Calculations on Ba2Cd2Sb3 in C2/m with r2SCAN+rVV10 yield an avg. Bader charge (Ba) of 1.30 e, an avg. Bader charge (Cd) of 0.25 e and an avg. Bader charge (Sb) of -1.04 e. With DFT-r2SCAN, we obtain for Sr2Ca2Au3 in R-3m an avg. Bader charge (Sr) of 1.27 e, an avg. Bader charge (Ca) of 1.35 e and an avg. Bader charge (Au) of -1.75 e. With DFT-r2SCAN, we obtain for ScZrCSe in P-6m2 an avg. Bader charge (Sc) of 1.69 e, an avg. Bader charge (Zr) of 1.84 e, an avg. Bader charge (C) of -2.21 e and an avg. Bader charge (Se) of -1.33 e. With r2SCAN+rVV10, we obtain for BaPb2Sb2 in R-3m an avg. Bader charge (Ba) of 1.27 e, an avg. Bader charge (Pb) of 0.32 e and an avg. Bader charge (Sb) of -0.96 e. With r2SCAN+rVV10, we obtain for Rb3CuS2 in R-3c an avg. Bader charge (Rb) of 0.78 e, an avg. Bader charge (Cu) of 0.17 e and an avg. Bader charge (S) of -1.26 e. With DFT-r2SCAN, we obtain for Ca2YPt in P4mm an avg. Bader charge (Ca) of 1.06 e, an avg. Bader charge (Y) of 0.24 e and an avg. Bader charge (Pt) of -2.35 e. Calculations on LiPd6Bi in P4/mmm with DFT-r2SCAN yield an avg. Bader charge (Li) of 0.87 e, an avg. Bader charge (Pd) of -0.27 e and an avg. Bader charge (Bi) of 0.78 e. Calculations on Bi7Sb in Cm with r2SCAN+rVV10 yield an avg. Bader charge (Bi) of 0.03 e and an avg. Bader charge (Sb) of -0.20 e. With r2SCAN+rVV10, we obtain for MgIn2Bi2 in Cm an avg. Bader charge (Mg) of 1.46 e, an avg. Bader charge (In) of 0.20 e and an avg. Bader charge (Bi) of -0.93 e. With DFT-r2SCAN, we obtain for Ba(PF6)F in P-1 an avg. Bader charge (Ba) of 1.77 e, an avg. Bader charge (P) of 4.00 e and an avg. Bader charge (F) of -0.82 e. Calculations on AcBiO4 in P21/c with DFT-r2SCAN yield an avg. Bader charge (Bi) of 2.59 e, an avg. Bader charge (Ac) of 2.35 e and an avg. Bader charge (O) of -1.23 e. With DFT-r2SCAN, we obtain for Ba2RhIr in Amm2 an avg. Bader charge (Ba) of 1.15 e, an avg. Bader charge (Rh) of -1.02 e and an avg. Bader charge (Ir) of -1.29 e.